Computed values

I in place of one Ti atom in the top plane of the Si/Ti-terminated C54-TiSi2(131) surface, iodine atom shifts off its nominal site on relaxing, crystal axes a < b < c
functional: BEEF-vdW on rescaled rev-vdW-DF2 geometries
remark: the same calculation in rev-vdW-DF2 missed its lab check on pure metals; metastable, as the impurity lies lower away from the site; reference state: metastable, as a structure with a displaced host atom lies lower
solute segregation energy (zero at the corresponding site 4.6 Å deep, negative where this site is more stable): -6.33 eV

As in place of one Si atom 4.1 Å below the Si-terminated NbSi2(10-12) surface
functional: BEEF-vdW on rescaled rev-vdW-DF2 geometries
remark: the same calculation in rev-vdW-DF2 missed its lab check on pure metals
substitution energy of As for Si (As referenced to gas-phase AsH3 minus 3/2 H2, Si to solid Si): -0.34 eV

bare NiSi(010), in the setting Pnma, whose b is the shortest axis, C atom (bonded to O and Co, and to Ni of the surface) of intact adsorbed CoCp(CO)2, coverage 0.89 per nm²
functional: r2SCAN on r2SCAN+rVV10 geometries
remark: the thin slab distorts; the surface is metastable, as it has a lower form; partly dissociated, with a bond stretched by over 18%; a bond of the surface opens
C Bader charge (ground state): 0.84 e
C Bader charge (core-hole state, incl. hole charge): 0.18 e
extra electrons in the adsorbate's Bader volumes with the core hole relative to the ground state (overestimate of charge transfer): 1.03

wurtzite CoO(0001) with 5.7 bridging OH per nm² (a model of cobalt's native oxide), reaction MoCl5 → MoCl5* (between the inhibitors) at a full inhibitor layer of aniline (bound by aniline + OH* → C6H6N* + H2O; 3.6 per nm²), 1.40 nm² cell, gas at 10 Pa
functional: transition-state theory on optB88-vdW//r2SCAN+rVV10
remark: not checked against measurements; from a constrained structure, not a true saddle; its electronic state is in doubt; the adsorbed precursor is ionized, so this holds only at about one per cell; the top may be a constrained point on the way into the layer; this method nearly closes the oxide's gap; with estimated vibrations
log10 of the forward rate constant from the adsorbed state (s⁻¹) at 400 °C: 7.8

the reaction CCHCHCHCCHCHC* → CCHCHCHC* + CHCHC* on Rh(111)
functional: rev-vdW-DF2
carbon–carbon distance in the transition structure (bond being broken): 2.01 Å
abs(ν_imag) at the TS, rigid slab: 490 cm-1
transition-state net Bader charge of the adsorbate: -0.94 e
E_ZPE(TS) − E_ZPE(IS): -0.08 eV

gas-phase electron-impact dissociative ionization OsO2Cl + e⁻ → O⁺ + OsOCl + 2e⁻
functional: PBE0-D3(BJ)//ωB97X-D3(BJ)
remark: not checked against measurements; includes a large, rough spin-orbit shift
thermochemical threshold at 0 K: 19.72 eV

gas-phase dissociation MoCp(NH2)2⁻ → MoCp(NH2)⁻ + NH2
functional: ωB97M-V//ωB97X-D3(BJ)
remark: not checked against measurements; a ground state's spin is unsure
fragmentation energy at 0 K: 3.29 eV

(-111) surface of β-ZrF4, reaction Zr* + CO(g) → Zr(CO)* at a top Zr atom (originally bonded to 6 F), periodic surface cell, 1.80 nm² in area
functional: rev-vdW-DF2//r2SCAN+rVV10
remark: not checked against measurements
ligand uptake energy (negative = exothermic): -0.16 eV

bixbyite dysprosium oxide, Ta at the Dy position, 24d site, 6-fold O coordination, mean distance 2.28 Å
functional: r2SCAN with HSE06 band edges
remark: a charge may not be stable
zero-phonon line energy E_ZPL for capture of a hole by the defect with charge +1: 4.60 eV
dFC (hole capture, initial charge state +1): 1.03 eV
average phonon energy for hole capture in charge state +1: 70 meV
lower bound on the electron–phonon coupling strength (Huang–Rhys S) for hole capture at defect charge +1: 14.7
classical barrier for nonradiative hole capture in charge state +1: 3.11 eV
emission linewidth at 300 K for hole capture by the +1 charge state: 0.68 eV

vacuum-separated Hf0.5Zr0.5O2 (101) slab containing 5 cation planes and constructed from the tetragonal structure (space group P42/nmc), indexed on a 3.6 × 3.6 × 5.2 Å cell, Hf and Zr in alternate planes, with 1 × (3 O replaced by 2 N) on each face per 45 Å² cell
functional: PBEsol on r2SCAN+rVV10 geometries
remark: not checked against measurements; it may have no barrier to the lower form; only metastable
E_surf (mean of both faces, relative to the crystal and free NH3 and H2O at 0 K): 2.88 J/m^2
total energy referenced to the monoclinic (P21/c) bulk crystal and isolated NH3 and H2O at T = 0 K: 916.9 meV per cation
total energy change from the clean film per replacement of 3 O by 2 N, with NH3 uptake and H2O release (exothermic if negative): 4.678 eV
magnitude of the vacuum potential step across the slab: 0.33 eV

baddeleyite-type hafnium oxide, Li at the Hf position, spin-polarized, total moment 1 μB at charge state 0 and 0 μB at charge state -1
functional: r2SCAN
remark: the host also self-traps holes; from an extrapolated curve; such barriers missed their lab check, and real ones can be far lower
classical thermal barrier for hole capture from the 1D configuration-coordinate model, starting charge state -1: 0.03 eV
activation barrier for capture of a hole at charge -1, Marcus model: 0.05 eV

fluorinated α-Al2O3(0001) with 10.2 F/nm², reaction Al* + 3 F* + 2 NH3(g) → Al vacancy + AlF3(NH3)2(g) at a top Al atom (originally bonded to 3 F and 3 O), reconstructed surface, 1.37 nm² cell
functional: r2SCAN+rVV10
remark: not checked against measurements; the starting site has a lower form; the surface has many rebuilt forms, and lower ones may exist
net reaction energy per atom removed: 1.88 eV

reaction TiCpCl2* + AlH(CH3)2Cl* → Ti(CH3)CpCl2* + AlH(CH3)Cl* on Al-terminated Al3Ti(110)
functional: harmonic transition-state theory on RPBE//rev-vdW-DF2
remark: a much lower path may exist
common logarithm of the rate constant of the forward reaction in s⁻¹ per site, at 200 °C and unit coverages: -5.9
common logarithm of the rate constant of the forward reaction in s⁻¹ per site, at 300 °C and unit coverages: -2.6
common logarithm of the rate constant of the forward reaction in s⁻¹ per site, at 400 °C and unit coverages: -0.3
log10(k_rev/s⁻¹) at 300 °C, per site at unit coverages: 3.7

gaseous MoSCl3⁻, triplet, anion of: trichlorosulfidomolybdenum
functional: ωB97X-D3(BJ)
Hirshfeld charge on Mo: 0.42 e
Hirshfeld charge on S: -0.42 e
Hirshfeld (stockholder) charge of each Cl atom: -0.33 e
Hirshfeld spin population on the Mo atom: 1.59
Hirshfeld spin population on the S atom: 0.09
Hirshfeld spin population on each Cl atom: 0.11

Mg-Hf co-doped wurtzite GaN with 16.7% Mg and 16.7% Hf on the cation sites, (0001) film, -2% biaxial strain, one Ga32Mg8Hf8N48 SQS, single-domain
functional: r2SCAN+rVV10
remark: not checked against measurements
piezoelectric tensor component e33: 1.08 C/m2
piezoelectric tensor component e31: -0.63 C/m2
piezoelectric tensor component e15: -0.41 C/m2
clamped-film piezoelectric coefficient e31,f: -1.05 C/m2

amorphous In-Ga-Zn oxide (In:Ga:Zn = 5:1:6), In atom (neighbours O at 2.16, 2.17, 2.18, 2.20 and 2.31 Å; nearest metal Ga at 2.97 Å; 2.13 Å from the defect) at an O vacancy (charge +1; the missing O was bonded to 1 In, 1 Ga and 2 Zn; nearest metals Ga at 1.6 Å, In at 2.1 Å, Zn at 2.2 Å, Zn at 2.9 Å and Zn at 2.9 Å)
functional: LAK on r2SCAN geometries
remark: a learned potential made the glass; it may ionize in a larger cell; this form is never the stable one in HSE06
local s spin magnetization inside the PAW sphere: 0.045 electrons
p-orbital spin population in the atom's PAW sphere: 0.046 electrons
spin-up minus spin-down d occupation in the atom's PAW sphere: 0.011 electrons

HCHO/Al3Sc(111) with mixed Al/Sc termination
functional: optB88-vdW//rev-vdW-DF2
remark: the same calculation in rev-vdW-DF2 missed its lab check
energy of adsorption (negative = exothermic): -2.25 eV
formation energy relative to CH4(g), H2O(g) and H2(g): 0.02 eV

α-cristobalite SiO2(101) with 4.9 Q³ silanols/nm², Ti atom (bonded to 4 Br, and to O of the surface) of intact adsorbed TiBr4, θ = 0.61 nm⁻²
functional: HSE06 ΔSCF on r2SCAN+rVV10 geometries
remark: its lab check passed, but had no case like this; its calibration, in a metal, may not carry over; less sure for a transition metal in a compound
Ti 2p3/2 XPS binding energy referred to the vacuum level of the surface before adsorption and calibrated to a single measured peak: 463.52 eV

gaseous SrI2, name: strontium diiodide
functional: ωB97M-V//ωB97X-D3(BJ)
remark: not checked against measurements
vertical ionization potential: 9.07 eV
adiabatic ionisation potential (AIP) for forming the rearranged cation: 8.20 eV
AEA: 1.17 eV

the reaction CHCHCCCH2CHC* → CCHCH2CCCHC* + H* on Ir(111)
functional: RPBE//rev-vdW-DF2
remark: not checked against measurements
reaction energy E_rxn, non-interacting separate adsorbates: 0.32 eV

otherwise clean Si(001)-(2×1) with one subsurface P atom directly below the reaction site, reaction SiH2Cl* → SiH2* + Cl* (decomposition of an adsorbed fragment; the group's Cl moves to a surface Si atom that is three or more bonds from its site, and its Si atom bonds to a surface Si atom that is two bonds from its site) at the two atoms of one dimer (Si-SiH2Cl and Si-Cl), slab model with a 2.36 nm² lateral cell
functional: rev-vdW-DF2//r2SCAN+rVV10
remark: not checked against measurements; a state with two lone dangling bonds may have a lower, spin-polarized form; its electronic state is in doubt
ΔrE: -0.62 eV

2H-MoTe2 (space group P63/mmc) with Ta replacing 3.12% of the Mo atoms (4.1×10²⁰ cm⁻³), neutral dopants periodically arranged in the layered bulk, cell fixed to the undoped r2SCAN+rVV10 one, spin-orbit interaction omitted
functional: r2SCAN on r2SCAN+rVV10 geometries
remark: the same calculation in HSE06 missed its lab check
calculated energy gap change due to doping, between the band edges of host character: -0.017 eV

GaPtZr (P-62m, No. 189), structure optimized with r2SCAN
functional: LAK
⟨vF⟩: 6.14 ×10⁵ m/s

bond scission of adsorbed CH3CHC that gives CH2CHC* and H* on molybdenum (110)
functional: r2SCAN+rVV10//rev-vdW-DF2
remark: not checked against measurements
reaction energy E_rxn, non-interacting separate adsorbates: -0.63 eV

gaseous IrBr3⁺, cation of: iridium tribromide
functional: ωB97M-V//ωB97X-D3(BJ)
remark: a ground state's spin is unsure
ground state multiplicity M: 4

gaseous AlH2(N(CH3)2)
functional: ωB97X-D3(BJ)
magnitude of the dipole moment: 1.06 D

Ga dangling bond backed by two As atoms and one O atom near the Al2O3 interface with the cation-terminated (001) face of In0.5Ga0.5As, 0.5 Å into the In0.5Ga0.5As from interface 1, the upper cation-terminated (001) face of In0.5Ga0.5As against Al2O3, total charge +1, reaction: Ga-H + H in a bond of the channel → bare Ga + H2
functional: HISS
remark: one path at one site in one model; the bonds that change differ from those named; the products have a lower arrangement; not checked against measurements
Ea,rev: 1.14 eV

free pair of neutral cobalt and zinc atoms, lowest state found, E_int/Vnn, with Vnn the nuclear repulsion energy
functional: scalar-relativistic r2SCAN
remark: not checked against measurements; r2SCAN's free Co atom has a configuration that isn't the lowest in CCSD(T)
interatomic screening function at 0.9 Å separation: 0.0111
interatomic screening function at 1 Å separation: 0.00753
interatomic screening function at 1.1 Å separation: 0.00513
interatomic screening function at 1.2 Å separation: 0.00352
interatomic screening function at 1.3 Å separation: 0.00242
interatomic screening function at 1.4 Å separation: 0.00164

gas-phase ion-pair formation e⁻ + InMeEt → InEt⁺ + CH3⁻ + e⁻
functional: PBE0-D3(BJ)//ωB97X-D3(BJ)
remark: not checked against measurements
thermochemical threshold at 0 K: 8.07 eV

the reaction CH2NH* → CHNH* + H* on Mo/Si-terminated tetragonal MoSi2(110)
functional: rev-vdW-DF2
C-H bond length in the transition state (breaking bond): 1.82 Å
abs(ν_imag) at the TS, rigid slab: 704 cm-1
transition-state net Bader charge of the adsorbate: -1.69 e
E_ZPE(TS) − E_ZPE(IS): -0.15 eV

bare CoSi2(111), ending in a Si-Co-Si trilayer, C atom (in CH3; bonded to 3 H, and to Si of the surface) of reacted AlMe2(OiPr) (split into C4H10AlO (on Co and Si) and CH3 (on Si)), coverage 0.91 per nm²
functional: RPBE ΔSCF on r2SCAN+rVV10 geometries
remark: not checked against measurements; other products may be lower
C 1s CLS (reference: C bonded to 3 H and Al in gas-phase Al(CH3)2(OiPr), work function φ of the adsorbate-free surface added): -0.98 eV

aqueous Ti-O scission with the HF/H3O⁺ pair as the etchant (Ti(OH)3-OTi(OH)3 cluster for TiO2), via initial addition of the incoming ligand to the metal, 1 M etchant as a preformed complex, 3 added explicit waters
functional: ωB97M-V/C-PCM//B3LYP-D4
remark: this method missed its lab check; the metal has fewer neighbors than in many solids, so may react far more easily than its film; the metal may hold too few waters; ωB97M-V's barriers on metals are below measured ones; forms with a further bridge, which can be much lower, were left out
Gibbs energy of activation at 25 °C taken as the largest increase from the reactants or any preceding minimum: 56.9 kJ/mol
common logarithm of the transition-state theory (TST) rate per bond per second with 1 molar pre-associated etchant at 25 °C: 2.8